We ran DFT-HSE06 on the (001) surface of PtNi2 in I41/amd (22.0 Å film) (remark: doubtful) and found that its vacuum work function is 4.69 eV.
We ran DFT-HSE06 on an orthorhombic CaYRhGa(010) slab in Amm2, No. 38 (thickness t = 8.1 Å) and found that its vacuum work function is 3.00 eV.
When the (100) surface of Ti8ZnSb2 in C2/m (13.5 Å film) is calculated with DFT (LDA), the vacuum work function is 4.30 eV.
When a tetragonal Cr3Rh4(100) slab in I4/mmm, No. 139 (thickness t = 6.6 Å) is calculated with DFT-r2SCAN (remark: doubtful: the cells may be in different spin or electronic states, so their differences needn't come from the stated change), the vacuum work function is 4.18 eV.